When MnFeNi₂P₂ in #31 (under biaxial strain of -1% in the (001) plane) is calculated with PET-OMat-S (machine-learned potential), the strain-induced change in total energy is 1.920 meV/atom and the direction-averaged in-plane stress σip (positive for tension) is -2.844 GPa. We ran PBEsol on TaWC2 in P4/mmm (+0.75% biaxial strain in the (001) plane) (remark: doubtful) and found that its strain-induced change in total energy is 3.412 meV/atom. When AgFeF₄ in #65 (-1% [100] uniaxial strain) is calculated with MACE-MPA-0 (machine-learned potential), the strain-induced change in total energy is 0.534 meV/atom and the applied uniaxial stress (σ > 0 for tension) is -1.113 GPa. We ran PBE on cubic BaTiO₃ in #221 (under biaxial strain of +2% in the (001) plane) and found that its strain-induced change in total energy is 9.160 meV/atom and its direction-averaged in-plane stress σip (positive for tension) is 5.522 GPa. When VN in #194 (under biaxial strain of -2% in the (0001) plane) is calculated with PET-OMat-S (machine-learned potential), the strain-induced change in total energy is 13.82 meV/atom and the direction-averaged in-plane stress σip (positive for tension) is -13.37 GPa. We ran Stillinger-Weber (force field) on Cd₅HgS₂Se₄ in #156 ((0001) biaxial strain, ε∥ = +2.4%, ε⊥ = 0) and found that its strain-induced change in total energy is 12.86 meV/atom and its direction-averaged in-plane stress σip (positive for tension) is 3.066 GPa. We ran PBEsol on In₂AlAs₃ in #119 (-2% [110] uniaxial strain) and found that its strain-induced change in total energy is 1.775 meV/atom and its applied uniaxial stress (σ > 0 for tension) is -1.046 GPa. When TiWCo₄ in #216 (under biaxial strain of +0.75% in the (111) plane) is calculated with MACE-MPA-0 (machine-learned potential), the strain-induced change in total energy is 1.435 meV/atom and the direction-averaged in-plane stress σip (positive for tension) is 2.477 GPa.